{"compound": "Hf3TaMn4", "space_group": "P4/mmm", "method": "MACE-MPA-0 (machine-learned potential)", "Voigt–Reuss–Hill shear modulus [GPa]": 88.81, "Hill Young's modulus E_H [GPa]": 224.9, "elastic stiffness constant C11 [GPa]": 300.2, "elastic stiffness constant C12 [GPa]": 91.65, "elastic stiffness constant C13 [GPa]": 93.10, "elastic stiffness constant C33 [GPa]": 286.7}
{"compound": "CoPd3Ni4", "space_group": "I4/mmm", "method": "DFT-PBEsol", "Voigt–Reuss–Hill shear modulus [GPa]": 91.50, "Hill Young's modulus E_H [GPa]": 240.4, "elastic stiffness constant C11 [GPa]": 296.2, "elastic stiffness constant C12 [GPa]": 170.6, "elastic stiffness constant C13 [GPa]": 180.1, "elastic stiffness constant C33 [GPa]": 282.3}